Calculated properties

According to PET-MAD-S 1.6 (machine-learned potential), MgCd3Zn2Se6 [P3m1] has a lowest optical phonon at the zone centre (negative if imaginary) of 24.40 cm⁻¹, a mean lattice thermal conductivity at 300 K of 4.644 W/(m K), a lattice thermal conductivity across the c axis at 300 K of 5.084 W/(m K), a lattice thermal conductivity along the c axis at 300 K of 3.764 W/(m K) and a mean lattice thermal conductivity at 300 K with a single isotope of each element of 4.780 W/(m K).
At the r2SCAN level, HfCuSn [No. 186] (under uniaxial strain of -1% in the [1-100] direction) shows a lowest optical phonon at the zone centre (negative if imaginary) of 93.65 cm⁻¹.
At the PET-OMAD-S (machine-learned potential) level, Ag2MgGeTe4 [No. 121] (lattice fixed to that of K2MgGeTe4) shows a lowest optical phonon at the zone centre (negative if imaginary) of -74.13 cm⁻¹.
At the PBEsol level, GeCO2Cl [No. 12] shows a lowest optical phonon at the zone centre (negative if imaginary) of 44.97 cm⁻¹, a mean electronic relative permittivity of 3.565 and a long-wavelength refractive index (mean over directions) of 1.888.
According to PBEsol, CaO2 [No. 63] (under biaxial strain of +1.5% in the (001) plane) has a lowest optical phonon at the zone centre (negative if imaginary) of 47.65 cm⁻¹.
At the PET-MAD-S 1.6 (machine-learned potential) level, MgCd3S3Se [P3m1] (at 4 GPa) shows a lowest optical phonon at the zone centre (negative if imaginary) of 26.97 cm⁻¹.
According to PBEsol, CaAuCuGe2 [No. 119] has a lowest optical phonon at the zone centre (negative if imaginary) of 24.39 cm⁻¹.
At the PBEsol level, Ta3AlC2 [P63/mmc] (+1.5% uniaxial strain along [0001], other dimensions held) shows a lowest optical phonon at the zone centre (negative if imaginary) of 47.39 cm⁻¹.
According to PET-OMat-S (machine-learned potential), LiO [No. 136] has a lowest optical phonon at the zone centre (negative if imaginary) of -50.77 cm⁻¹.
At the PBEsol level, AlRhF6 [No. 148] (under uniaxial strain of -3% in the [1-100] direction) shows a lowest optical phonon at the zone centre (negative if imaginary) of 164.8 cm⁻¹, a mean electronic relative permittivity of 2.980 and a long-wavelength refractive index (mean over directions) of 1.726.
According to LDA, TaRh [No. 123] has a lowest optical phonon at the zone centre (negative if imaginary) of 142.8 cm⁻¹.
According to r2SCAN, Cu2Al3 [No. 164] has a lowest optical phonon at the zone centre (negative if imaginary) of 129.8 cm⁻¹.